hexagonal LiBaSb (#194)
functional: G0W0 from r2SCAN (with r2SCAN's spin-orbit coupling added)
calculated direct QP gap (G₀W₀+SOC): 1.65 eV
calculated difference between the direct and fundamental band gaps (G0W0+SOC): 0.20 eV

ScFeSi (Pnma)
functional: r²SCAN
magnetization M: 0.00 Bohr magnetons per atom

(10-12)-oriented hexagonal Nb2SiC surface (#194)
functional: r²SCAN
E_vac − E_F: 3.65 eV

β-Mg3As2 (P-3m1)
functional: HSE06
calculated band gap E_g: 1.54 eV
measured: Mg3As2 (cubic, Ia-3): band gap 2.6 eV

rhombohedral beryllium polonide (#160), no spin
functional: r²SCAN
cell volume per atom: 25.4 Å³ per atom

tetragonal NbVO5 (#129)
functional: a fit to the RPA's screening (on r2SCAN's bands)
range-separation parameter μ: 1.32 Å⁻¹

(11-20)-oriented rhombohedral CdAlAsS surface (#160)
functional: r²SCAN
γ_surf: 0.62 J m-2

orthorhombic Sc7As2Te2 (#44)
functional: r2SCAN+rVV10
formation energy: -1.09 eV per atom